Calculated properties

According to r2SCAN, Ba₂MgAu₄Sn₃ [P4̄m2, tetragonal] has a density of 9.25 g/cm³.

At the r2SCAN+rVV10 level, C₁₂H₁₂CoN₁₀O₂ [Aea2, orthorhombic] shows a density of 1.76 g/cm³.

According to r2SCAN+rVV10, C₁₁H₁₄OS [P1̄, triclinic] has a density of 1.32 g/cm³.

At the r2SCAN level, SrCuPdF6 [P312] shows a density of 4.57 g/cm³.

According to r2SCAN, TiMnNiGa [F4̄3m, cubic] has a density of 7.23 g/cm³.

According to r2SCAN, SrAg₃F₁₂ [R3̄c, rhombohedral] (remark: elastically unstable) has a density of 4.87 g/cm³.

At the r2SCAN level, Ba₉SrCa₂ [P4/mmm, tetragonal] shows a density of 3.12 g/cm³.

At the r2SCAN level, Ca3RhZn8 [R3m] shows a density of 5.91 g/cm³.

At the r2SCAN level, DyCo6Ge6 [P6/mmm] shows a density of 9.14 g/cm³.

According to r2SCAN, MnNiPt₆ [P4/mmm, tetragonal] has a density of 18.2 g/cm³.

According to r2SCAN, Sr₂PtCu₃Sn₄ [P4̄m2, tetragonal] has a density of 7.67 g/cm³.

At the r2SCAN level, Pd₅CuZn₄ [P4/mmm, tetragonal] (remark: elastically unstable) shows a density of 10.3 g/cm³.